{"compound": "Eu/O-terminated diamond(100) metal-semiconductor junction", "method": "DFT (r2SCAN)", "interface energy [J/m²]": -4.99}
{"compound": "a-Ga2Sn2O7/4H-SiC insulator-semiconductor interface", "method": "r2SCAN with hybrid band edges", "remark": "a learned potential made the glass", "hole barrier [eV]": 2.093}
{"compound": "C2/m NbSb2(20-1) on Cmcm NbB(111)", "method": "r2SCAN+rVV10", "work of separation [J/m²]": 2.39, "shortest distance across [Å]": 2.39, "contact potential [eV]": 0.57}
{"compound": "P63/mmc Ti2AlC(0001) on Imm2 Cu2GeTe3(101)", "method": "r2SCAN+rVV10", "work of separation [J/m²]": 3.31, "shortest distance across [Å]": 2.57, "contact potential [eV]": 0.08}
{"compound": "Ga(010) on Si-ended La2SiO5(010) (X1 oxyorthosilicate structure)", "method": "r2SCAN+rVV10", "remark": "this method failed a lab check: a work of adhesion's change between two substrates", "work of separation [J/m²]": 0.81, "work of adhesion (at most twice the metal's surface energy) [J/m²]": 0.81, "contact angle [degrees]": 113}
{"compound": "CuGaSe2(101) (I-42d)/CuInS2(101) (I-42d) junction, fit 2", "method": "r2SCAN+rVV10 with HSE06 band edges", "remark": "not checked against measurements", "valence offset (film less substrate) [eV]": 0.23, "conduction offset (film less substrate) [eV]": 0.40}
{"compound": "Al0.375In0.625As/Ga0.5625In0.4375Sb, pseudomorphic on GaSb(001)", "method": "HSE06 + spin-orbit coupling", "electron barrier from the first layer into the second [eV]": 0.316, "hole barrier from the first layer into the second [eV]": -0.788, "calculated first layer's gap [eV]": 0.798, "calculated second layer's gap [eV]": 0.326}
{"compound": "GeF2(011) (P212121)/RbHgF3(100) (Pm-3m) junction", "method": "r2SCAN+rVV10 with HSE06 band edges", "valence offset (film less substrate) [eV]": -0.43, "conduction offset (film less substrate) [eV]": 2.48}
{"compound": "film of ScAs(100) (Fm-3m) on CaP(10-10) (P-62m)", "method": "r2SCAN+rVV10", "shortest distance across [Å]": 2.68, "interface dipole [eV]": 1.25}
{"compound": "AlSb0.125As0.875/Al0.875In0.125As, pseudomorphic on GaP0.5625Sb0.4375(001)", "method": "HSE06 + spin-orbit coupling", "electron barrier from the first layer into the second [eV]": 0.048, "hole barrier from the first layer into the second [eV]": 0.135, "calculated first layer's gap [eV]": 1.745, "calculated second layer's gap [eV]": 1.928}
{"compound": "monolayer PdSe2 on Co(10-10)", "method": "r2SCAN+rVV10", "remark": "the sheet didn't stay whole", "unrelaxed work of separation [J/m²]": 3.765, "spacing [Å]": 1.577, "work function of the contact [eV]": 4.795, "change of vacuum level on adding the sheet [eV]": 0.436}
{"compound": "1L Bi2Se3 in contact with Pt(100)", "method": "r2SCAN+rVV10", "remark": "the sheet didn't stay whole", "unrelaxed work of separation [J/m²]": 2.368, "spacing [Å]": 2.112, "work function of the contact [eV]": 5.786, "change of vacuum level on adding the sheet [eV]": -0.752}
{"compound": "film of Ba3P2O8(0001) (R-3m) on K2Te(111) (Fm-3m)", "method": "r2SCAN+rVV10", "work of separation [J/m²]": 0.69, "shortest distance across [Å]": 2.87, "interface dipole [eV]": -1.13}
{"compound": "Pa-3 PtP2(100) on Fd-3m Ge(100)", "method": "r2SCAN+rVV10", "work of separation [J/m²]": 1.85, "shortest distance across [Å]": 2.51, "interface dipole [eV]": 0.98}
{"compound": "a-SiO2/InP(100) insulator-semiconductor interface", "method": "r2SCAN with HSE06 band edges", "remark": "a learned potential made the glass; not checked against measurements", "hole barrier [eV]": 2.28, "photoemission threshold [eV]": 4.28}
{"compound": "Cmc21 SrBi2Ta2O9(110) on P63/mmc InGaO3(0001)", "method": "r2SCAN+rVV10", "work of separation [J/m²]": 1.65, "shortest distance across [Å]": 1.86, "interface dipole [eV]": -0.42}
{"compound": "KSb0.75Ta0.25O3/CaZrO3, pseudomorphic on SrTiO3(001)", "method": "a dielectric-dependent hybrid + spin-orbit coupling", "hole barrier from the first layer into the second [eV]": -0.277, "calculated first layer's gap [eV]": 3.582, "calculated second layer's gap [eV]": 6.229}
{"compound": "film of La2O3(0001) (P-3m1) on WSi2(110) (I4/mmm)", "method": "r2SCAN+rVV10", "remark": "an idealized interface; this method failed its lab check", "inverse interface capacitance with relaxed ions [m²/F]": 0.0, "added equivalent oxide thickness with relaxed ions [Å]": 0.0}
{"compound": "YSi/Si(110) metal-semiconductor junction, with Se segregation", "method": "DFT (r2SCAN)", "interface energy [J/m²]": 0.52}
{"compound": "film of ThSe(100) (Fm-3m) on RuSi(100) (P213)", "method": "r2SCAN+rVV10", "shortest distance across [Å]": 2.41, "interface dipole [eV]": -1.99}
{"compound": "interfacial boron impurity on silicon lattice sites, TaSi2(10-10) on Si(001)", "system": "1.12×10¹⁴/cm²", "method": "DFT (r2SCAN)", "remark": "a nearly equal site gives another shift; the contact is strongly strained; an idealized interface; this method failed its lab check", "energy relative to the main interface site (as an interstitial, in the interface) [eV]": 0.00, "energy relative to the main interface site (in place of Si, in the second atomic layer of TaSi2) [eV]": 0.01, "energy relative to the main interface site (in place of Si, in the interior of TaSi2) [eV]": 0.71}
{"compound": "InGaAs2(001) (P-4m2) [zincblende (100)]/MgSiAs2(001) (I-42d) junction, fit 2", "method": "r2SCAN+rVV10 with HSE06 band edges", "remark": "not checked against measurements", "valence offset (film less substrate) [eV]": 0.50, "conduction offset (film less substrate) [eV]": -0.70}
{"compound": "Cd(0001) coating on ZrO2(111) (baddeleyite structure)", "method": "r2SCAN+rVV10", "remark": "this method failed a lab check: a work of adhesion's change between two substrates", "work of separation [J/m²]": 0.51, "work of adhesion (at most twice the metal's surface energy) [J/m²]": 0.51, "contact angle [degrees]": 84}
{"compound": "Au(001) coating on Si-terminated CoSi(111) (FeSi type)", "method": "r2SCAN+rVV10", "work of separation [J/m²]": 2.80, "work of adhesion (at most twice the metal's surface energy) [J/m²]": 2.79, "spacing [Å]": 1.29}